Formula	Symmetry	System	Method	Remark	Result
orthorhombic Hf3Ta5N8	Pmm2	-	DFT (PBEsol)	-	D(E) averaged from about 0.4 eV below to about 0.4 eV above EF 0.279 states/eV per atom
Au4C2N3F3	P-62m	-	vdW-DF2	doubtful	D(E) averaged from about 0.4 eV below to about 0.4 eV above EF 0.569 states/eV per atom
tetragonal NaGe5	P-42_1m	-	r2SCAN+rVV10	-	D(E) averaged from about 0.4 eV below to about 0.4 eV above EF 0.180 states/eV per atom
orthorhombic Co3NiSi8	Cmmm	+1.6% (001) biaxial strain, out-of-plane dimension fixed	DFT (PBEsol)	-	D(E) averaged from about 0.4 eV below to about 0.4 eV above EF 0.273 states/eV per atom; energy difference ΔE with respect to the unstrained lattice 8.430 meV per atom; half-trace of the in-plane stress tensor (compression negative) 6.498 GPa
SnW2MoS8	P3m1	-3% uniaxial strain along [11-20], other dimensions held	optB88-vdW	-	D(E) averaged from about 0.4 eV below to about 0.4 eV above EF 0.085 states/eV per atom
orthorhombic BiMnO2S	Fmm2	-	DFT (PBEsol)	-	D(E) averaged from about 0.4 eV below to about 0.4 eV above EF 0.284 states/eV per atom; largest atomic spin magnetic moment 2.914 μ_B
cubic Cu3S4	Fd-3m	cell parameters taken from Co3S4	SCAN	-	D(E) averaged from about 0.4 eV below to about 0.4 eV above EF 0.666 states/eV per atom
rhombohedral IrCo3Si8	R-3m	7.5 GPa	DFT (PBEsol)	-	D(E) averaged from about 0.4 eV below to about 0.4 eV above EF 0.322 states/eV per atom
trigonal Si3C	P3m1	+1.6% (0001) biaxial strain	DFT (r2SCAN)	-	D(E) averaged from about 0.4 eV below to about 0.4 eV above EF 0.135 states/eV per atom; energy difference ΔE with respect to the unstrained lattice 5.804 meV per atom; half-trace of the in-plane stress tensor (compression negative) 3.822 GPa
orthorhombic ZrTa3Si2	Pmc2_1	+3% (001) biaxial strain	DFT (PBEsol)	-	D(E) averaged from about 0.4 eV below to about 0.4 eV above EF 0.608 states/eV per atom; energy difference ΔE with respect to the unstrained lattice 30.66 meV per atom; half-trace of the in-plane stress tensor (compression negative) 9.276 GPa
Lu2Ni12P7	P-6	+1.5% biaxial strain in the (0001) plane	optB88-vdW	-	D(E) averaged from about 0.4 eV below to about 0.4 eV above EF 0.530 states/eV per atom
tetragonal Sn6ZnS7	I-4m2	-	DFT (LDA)	-	D(E) averaged from about 0.4 eV below to about 0.4 eV above EF 0.306 states/eV per atom